First-principles data

According to DFT (r2SCAN), PtCoSi in Pnma has a V/N of 12.8 Å3/atom.